amorphous In-Ga-Zn oxide (In:Ga:Zn = 1:4:1), O atom (bonded to 3 Ga; 2.95 Å from the defect) at interstitial H (charge +1; as a hydroxyl; nearest metals Ga at 2.5 Å, Ga at 2.5 Å, Ga at 2.7 Å, Ga at 2.7 Å and Ga at 2.8 Å)
functional: HSE06 on r2SCAN geometries
remark: such values missed their lab check; a learned potential made the glass
electric quadrupole coupling constant C_Q of the O-17 nucleus: 4.61 MHz